Computed values

crystal; space group; system; method; substitution energy [eV]
HfCs2BrI5; I4mm; rubidium-for-cesium substitution, 1 in every 8 substituted; r²SCAN+rVV10; 0.34
Y2CI2; R-3m; N substituting for C, 1 in 7; r²SCAN+D3(BJ); -2.22